Computed values

With GW (G0W0@PBE), we obtain for rock-salt PbSe (-2% uniaxial strain along [111]) a calculated minimum vertical band gap of 0.573 eV. When unstrained PbSe (rocksalt, Fm-3m) is measured, the smallest direct gap is 0.29 eV (300 K, direct).
Calculations on zinc-blende CdSe with AM05 yield a calculated electronic band gap of 0.58 eV. Measurements on CdSe (F-43m) find a band gap of 1.7 eV (sphalerite, 300 K, direct).